First-principles data

Compound & Symmetry & Theory & Perceptual lightness L* & CIE a* & CIE 1976 b* coordinate & CIELAB chroma C* \\
\hline
Mg$_3$PdAu$_2$ & No. 123 & r²SCAN & 92 & 0.00 & 1 & 2 \\